Simulation summary

At the r²SCAN+D3(BJ) level, Sb substituting for S (next to 3 Zr) in ZrSnS2Se2 [P3m1] (1 in 8) shows a cell parameter a of 3.758 Å, a unit cell dimension c of 11.90 Å, a mean dopant–neighbour distance over the 3 closest atoms of 2.916 Å and a ΔV<sub>atom</sub>/V<sub>atom</sub> of -0.306 %. According to r2SCAN meta-GGA, P substituting for Se in Rh3Bi2Se2 [C2/m] (12.5% P) has a cell parameter a of 11.46 Å, a b of 8.383 Å, a unit cell dimension c of 8.329 Å, a mean dopant–neighbour distance over the 3 closest atoms of 2.285 Å and a ΔV<sub>atom</sub>/V<sub>atom</sub> of -1.137 %. At the r2SCAN meta-GGA level, Ge replacing Ni in NiTa<sub>2</sub>O<sub>6</sub> [P4<sub>2</sub>/mnm, no. 136] (1 in 4) shows a cell parameter a of 4.746 Å, a unit cell dimension c of 9.200 Å, a mean dopant–neighbour distance over the 6 closest atoms of 2.183 Å and a ΔV<sub>atom</sub>/V<sub>atom</sub> of 2.068 %. According to r²SCAN+D3(BJ), W<sub>3</sub>MoS<sub>5</sub>Te<sub>3</sub> [P1, no. 1] has a cell parameter a of 3.302 Å, a b of 5.664 Å and a unit cell dimension c of 13.81 Å. At the r2SCAN meta-GGA level, P replacing S (site 1 of 2) in ordered CdS<sub>0.6</sub>Se<sub>0.4</sub> [Cm, no. 8] (1 in 9) shows a cell parameter a of 7.309 Å, a b of 21.22 Å, a unit cell dimension c of 4.221 Å, a mean dopant–neighbour distance over the 4 closest atoms of 2.505 Å and a ΔV<sub>atom</sub>/V<sub>atom</sub> of 0.005 %. At the r2SCAN meta-GGA level, Cu<sub>2</sub>BSe<sub>3</sub> [Cmc2<sub>1</sub>, no. 36] shows a cell parameter a of 11.06 Å, a b of 6.455 Å, a unit cell dimension c of 6.082 Å, a ρ<sub>calc</sub> of 5.736 g cm⁻³, a ⟨d<sub>NN</sub>⟩ of 2.154 Å and a minimum nearest-neighbour distance of 2.049 Å. At the DFT (PBEsol) level, In replacing Mn in B2 MnPd (1 in 16) shows a cell parameter a of 3.066 Å, a mean dopant–neighbour distance over the 8 closest atoms of 2.693 Å and a ΔV<sub>atom</sub>/V<sub>atom</sub> of 1.536 %. At the r2SCAN meta-GGA level, ScHfPt<sub>4</sub>In<sub>2</sub> [P-6m2, no. 187] shows a cell parameter a of 4.468 Å and a unit cell dimension c of 8.600 Å. According to HSE06 hybrid DFT, Sr<sub>2</sub>LaTaO<sub>6</sub> [P2<sub>1</sub>/c, no. 14] has a cell parameter a of 5.881 Å, a b of 6.058 Å and a unit cell dimension c of 10.24 Å. According to r2SCAN meta-GGA, Al replacing Zn (site 3 of 3) in CdZn<sub>6</sub>O<sub>7</sub> [Imm2, no. 44] (1 in 12) has a cell parameter a of 3.240 Å, a b of 22.91 Å, a unit cell dimension c of 4.634 Å, a mean dopant–neighbour distance over the 4 closest atoms of 1.789 Å and a ΔV<sub>atom</sub>/V<sub>atom</sub> of -0.411 %. According to r2SCAN meta-GGA, Ga replacing Si (site 3 of 3) in Si<sub>7</sub>CGe<sub>6</sub> [R3, no. 146] (1 in 14) has a cell parameter a of 10.02 Å, a unit cell dimension c of 9.339 Å, a mean dopant–neighbour distance over the 4 closest atoms of 2.406 Å and a ΔV<sub>atom</sub>/V<sub>atom</sub> of 0.439 %. According to HSE06 hybrid DFT, Br substituting for I (next to 1 In, 3 K and 2 Na) in K2NaInI4 [P2/m] (12.5% Br) has a cell parameter a of 8.438 Å, a b of 4.905 Å, a unit cell dimension c of 8.527 Å, a mean dopant–neighbour distance over the 6 closest atoms of 3.371 Å and a ΔV<sub>atom</sub>/V<sub>atom</sub> of -1.988 %. According to r2SCAN meta-GGA, Rb<sub>2</sub>NaTlF<sub>6</sub> [Fm-3m, no. 225] has a cell parameter a of 8.795 Å. Experiment gives it a = 8.793 Å (cubic elpasolite). According to r2SCAN meta-GGA, In<sub>5</sub>GaN<sub>5</sub>Sb [P3m1, no. 156] has a cell parameter a of 3.640 Å and a unit cell dimension c of 18.23 Å. According to r2SCAN meta-GGA, In<sub>2</sub>Al<sub>5</sub>P<sub>4</sub>As<sub>3</sub> [R3m, no. 160] has a cell parameter a of 4.011 Å and a unit cell dimension c of 69.20 Å. According to r2SCAN meta-GGA, Cd substituting for Au (site 3 of 3) in MgPd2Au5 [Pbam] (1 in 20) has a cell parameter a of 5.731 Å, a b of 11.46 Å, a unit cell dimension c of 4.079 Å, a mean dopant–neighbour distance over the 12 closest atoms of 2.882 Å and a ΔV<sub>atom</sub>/V<sub>atom</sub> of 0.419 %.